Computed values

compound	space group	system	theory	remark	result
aqueous cleavage of the Hf-O bond of Hf(OH)3-OZr(OH)3 (a cluster model of doped or mixed HfO2) by HF2⁻	-	microsolvated by 3 additional H2O, etchant at 1 M, associative route (new group binds the metal first), not the lowest identified	ωB97M-V/C-PCM//B3LYP-D4	this method missed its lab check; the metal has fewer neighbors than in many solids, so may react far more easily than its film; the metal may hold too few waters; ωB97M-V's barriers on metals are below measured ones; forms with a further bridge, which can be much lower, were left out	largest free energy barrier at 25 °C measured from the reactants or any preceding minimum 71.7 kJ/mol
Pt	Fm-3m, No. 225	unsupported Ø 0.64 nm nanowire with [110] axial orientation, made, 6-atom repeat unit	DFT (PBEsol)	-	fraction of bulk bonds broken in the ideal cut (bond cutoff 3.32 Å) 39 %; proportion of under-coordinated atoms in the unrelaxed, as-cut geometry 100 %
hydroxylated α-cristobalite SiO2(101) (single silanols, 4.9 OH/nm²)	-	N atom (in C6H19N3Sb; bonded to H, 2 C and Sb) of reacted Sb(NMe2)3 (turned into C6H19N3Sb (with H from the slab, on O)), θ = 0.61 nm⁻²	r2SCAN ΔSCF on r2SCAN+rVV10 geometries	not checked against measurements; other products may be lower; less sure, as electrons probably drifted into a level that the hole pulls down	core-level N 1s binding-energy shift (relative to N bonded to 2 C and Sb in gaseous Sb(NMe2)3) 2.52 eV; final-state (screening) part of the N 1s shift (relative to N bonded to 2 C and Sb in gaseous Sb(NMe2)3) -0.29 eV
gaseous Rh(O2CH)2	-	name: bis(formato)rhodium	r2SCAN-D4//ωB97X-D3(BJ)	not checked against measurements	vertical ionization potential 8.96 eV; vertical EA 1.75 eV; AEA 1.81 eV; vertical detachment energy of the anion 2.01 eV
amorphous indium gallium zinc oxide with an atomic ratio of In:Ga:Zn = 2:1:2	-	O atom (bonded to 1 In and 3 Zn; 2.74 Å from the defect) at an O vacancy (charge 0; the missing O was bonded to 1 In, 1 Ga and 2 Zn; nearest metals Zn at 1.5 Å, Ga at 1.7 Å, In at 1.9 Å, Zn at 2.6 Å and Zn at 3.6 Å)	HSE06 on r2SCAN geometries	such values missed their lab check; a learned potential made the glass	oxygen-17 quadrupolar coupling C_Q 2.33 MHz
wurtzite AlN doped with 33.3% Y on the cation sites	-	σ = 0, monodomain, single SQS configuration, Al32Y16N48	r2SCAN meta-GGA	not checked against measurements	stiffness matrix element C11 255 GPa; stiffness matrix element C12 130 GPa; stiffness matrix element C13 120 GPa; stiffness matrix element C33 227 GPa; stiffness matrix element C44 77 GPa
Janus Te–W–S monolayer (H-WSTe) placed Te face down on single-layer MoSe2 with the AbA CbC stacking pattern	-	sites labeled bottom to top, uppercase for anions and lowercase for cations, strained to the same lattice parameter	rev-vdW-DF2	not checked against measurements; sensitive to the choice of valence shells	energy relative to AbA BaB stacking 41.08 meV per unit cell; vdW gap d_vdW (atomic plane to atomic plane) 3.513 Å
single gas-phase pair of neutral Cl and Cd atoms	-	unrestricted formalism, lowest electronic state obtained	scalar-relativistic r2SCAN	-	net number of unpaired electrons at 0.25 Å 1; net number of unpaired electrons at 0.3 Å 1; net number of unpaired electrons at 0.35 Å 1; net number of unpaired electrons at 0.4 Å 1; net number of unpaired electrons at 0.5 Å 1; net number of unpaired electrons at 0.6 Å 1
O on Se's site beside O on Se's site in the same plane in free-standing monolayer 2H-WSe2	-	-	rev-vdW-DF2	not checked against measurements	neutral defect formation energy referenced to O2 gas and solid Se -3.62 eV
free-standing (-111) slab of monoclinic (P21/c) HfO2 with 6 cation layers	-	bare, doped with 1 Al for Hf and 1 F for O per 44 Å² cell, dopants in the second cation layer	r2SCAN+rVV10	not checked against measurements	shortest interatomic distance between Al and F 2.32 Å; mean bond-vector change far from the dopant atoms 0.01 Å
single nitrogen atom substituted into the molybdenum lattice 2.5 Å beneath the (111) face	-	optimized geometry has N off its nominal site	rev-vdW-DF2	metastable, as a structure with a displaced host atom lies lower	z(N) − z(top atoms of clean surface) -1.68 Å; N displacement from the ideal lattice site 1.44 Å; N–Mo NN distance 1.95 Å; Bader net atomic charge Q(N) -1.32 e; Δr_max (host atoms) 0.42 Å
polar orthorhombic (Pca21) ZrO2	-	stress-free, uniform polarization reversal through the tetragonal structure	r2SCAN meta-GGA	the same calculation in r2SCAN+rVV10 missed its lab check; real films switch at far lower fields	intrinsic switching field from the maximum slope of the energy path, forward 10.5 MV/cm; intrinsic coercive field from max. dE/dP along the path, backward switching 10.4 MV/cm